Calculated properties

## α-As2Te3, Y_As center, 4i lattice site, nearest-neighbour shell of 3 Te atoms, mean separation 2.67 Å
HSE results
nearest-neighbor Y-Te distance (charge state 0): 3.01 Å
distance of the Y atom from the lattice site, charge 0: 0.84 Å